crystal & case & functional & remark & net number of Mo atoms deposited per unit area per cycle at 100 °C [atoms/nm²] \\
\hline
thermal ALD of Mo on Mo(110) from Mo(CO)6, then O2, then NH3 & doses: 10 Pa for 2 s then 100 Pa for 10 s then 100 Pa for 10 s, with 5 s purges & a mean-field microkinetic model on optB88-vdW//rev-vdW-DF2 (worse than guessing on published processes) & this model missed its lab check; the model has no sink for the precursor's carbon, so any that stays limits growth; saturation is unsure, as dense layers rebuild the surface; self-limited growth, with solid MoO2 favoured & 2.9 \\